Simulation summary

HSE06-D3(BJ)//r2SCAN+rVV10 with a ωB97M-V cluster correction gives the reaction CH3* + H* → CH4(g) (recombinative desorption) at the two atoms of one dimer (Si-CH3 and Si-H) on otherwise H-covered Si(001)-2×1 (2.36 nm² cell) (remark: r2SCAN+rVV10 missed its lab check on barriers) an activation barrier of 3.16 eV and a reverse barrier (from the adsorbed products) of 1.28 eV. HSE06-D3(BJ)//r2SCAN+rVV10 predicts that the reaction O-MoCl4* + BH3 → O-MoHCl3* + BH2Cl (ligand swap with a co-reactant; following O-H* + MoCl5 → O-MoCl4* + HCl; the grafted Mo is bonded to one O of the surface) on SiO₂(101) surface (α-cristobalite) bearing 4.9 OH/nm² as single silanols (surface supercell of 1.63 nm²) (remark: not checked against measurements) has an activation barrier (from the adsorbed state) of 0.63 eV, a transition-state energy (relative to the separated reactants) of -0.40 eV, a reverse barrier (from the adsorbed products) of 0.51 eV and an overall barrier (largest rise from any state to a later one, desorption included) of 0.88 eV.